Computed values

Within r2SCAN, Nb₂Ni₄Zn₃ (space group P3̄m1) is found to have a niobium 4d density of states at the Fermi energy per eV per niobium atom of 1.23, a nickel 3d density of states at the Fermi energy per eV per nickel atom of 0.73 and a zinc 3d density of states at the Fermi energy per eV per zinc atom of 0.012.
Within r2SCAN, Y₅P₄S (space group I4/m) is found to have a L* of 63, an a* (CIELAB colour) of 0.00, a b* value of -1 and a C* of 1.
Sc4GeBr6 (space group Pbam) was studied in r2SCAN+rVV10, where its cell volume per atom equals 28.6 Å^3/atom.
Within r2SCAN+rVV10, C₈H₁₈BBr₂NO₂ (space group P1̄) is found to have a hole effective mass at 10° from [011] of 28 mₑ and a hole eff. mass (12° from bc-plane normal) of 35 mₑ.
Y₂InAs (space group R3̄m) was studied in r2SCAN+rVV10, where its ε_2^inter(0.5 eV) equals 11, its ε_2^inter(0.75 eV) equals 11, its ε_2^inter(1 eV) equals 15, its ε_2^inter(1.25 eV) equals 12, its ε_2^inter(1.5 eV) equals 9.1 and its ε_2^inter(2 eV) equals 13.
Within r2SCAN+rVV10 shifted to the HSE06 gap, Cs₂SrPbCl₆ (space group Fm3̄m) is found to have an absorption threshold for vertical transitions at α = 10 μm⁻¹ of 5.52 eV, a direct contribution to the absorption coefficient at 589 nm of 0.00 per μm and an ideal solar cell efficiency for a 0.5 μm thick absorber with direct absorption only of 0.0 %.
Al₂SiTe (space group I4̄2d) was studied in r2SCAN+rVV10, where its Pugh's ductility index (B/G) equals 1.83, its longitudinal acoustic velocity equals 5.58 km s⁻¹, its v_t equals 3.14 km s⁻¹, its average speed of sound equals 3.49 km s⁻¹, its T_D equals 350 K and its theoretical minimum κ_L equals 0.75 W m-1 K-1.
Within r2SCAN+rVV10 shifted to the HSE06 gap, C₁₂H₂₀Cl₂N₂OPt (space group P1̄) is found to have an absorption threshold for vertical transitions at α = 1 μm⁻¹ of 4.27 eV, a calculated onset energy in excess of the band gap E_g of 0.09 eV, an absorption threshold for vertical transitions at α = 10 μm⁻¹ of 4.36 eV, a direct contribution to the absorption coefficient at 589 nm of 0.00 per μm and an ideal solar cell efficiency for a 0.5 μm thick absorber with direct absorption only of 0.0 %.